Calculated properties

| Crystal | Symmetry | Case | Functional | Remark | Result |
|---|---|---|---|---|---|
| Ti3Ru2Cu | P4/mmm | +2.4% uniaxial strain along [001] | SG4 | - | density of states N(E) averaged over approximately EF ± 0.2 eV 0.692 states/eV per atom; energy relative to the unstrained structure 3.963 meV atom⁻¹; uniaxial stress (tension positive) 3.996 GPa |
| Cd2Be2SSe3 | P3m1 | - | PBEsol | without LO-TO splitting | highest optical phonon frequency at Γ 592 cm-1 |
| Ba3Ag2Bi4 | C2/m | - | PET-MAD-S 1.6 (machine-learned potential) | - | E_form -0.76 eV/atom |
| Mg2Mn2S3Te | R3m, #160 | - | r2SCAN | - | reciprocal of the direction-averaged inverse hole effective mass 0.467 mₑ; highest spin moment of any atom 4.470 μ_B |
| Au4Ag4Cd | I4/mmm, #139 | - | r2SCAN | - | calculated density 13.93 g/cm³; mean distance to the closest neighbouring atom 2.901 Å; a 8.782 Å; unit-cell edge length c 4.117 Å; mean distance between the cadmium site and the 12 closest atoms 2.933 Å |
| Cu4ZnCdSn2S8 | C2, #5 | - | r2SCAN | - | atomic volume 20.5 Å^3/atom |
| RbGaBiH | P3m1, #156 | - | optB88-vdW | - | polycrystalline shear modulus in the Voigt-Reuss-Hill approximation 14.03 GPa; Young's modulus (Voigt–Reuss–Hill average) 35.05 GPa; elastic constant C11 55.87 GPa; elastic constant C12 18.42 GPa; elastic constant C13 12.17 GPa; elastic constant C33 27.24 GPa |
| K2MgCl2I2 | I4/mmm, #139 | - | MACE-MPA-0 (machine-learned potential) | - | atomic volume 33.3 Å^3/atom |
| CO2 (carbon dioxide) | Pnma, #62 | - | HSE06+D3 | - | calculated direct band gap 8.437 eV; reciprocal of the direction-averaged inverse hole effective mass 3.961 mₑ |
| Zr3S4Te2 | P3m1 | at 1.5 GPa | r²SCAN+D3(BJ) | - | atomic volume 24.3 Å^3/atom |
| ZrPdCuTl | F-43m | - | SevenNet-0 (machine-learned potential) | - | E_form -0.28 eV/atom |
| Ti2Nb2WRu3 | P4mm, #99 | - | HSE06 | - | lowest zone-centre optic mode frequency (negative when imaginary) -40.58 cm-1 |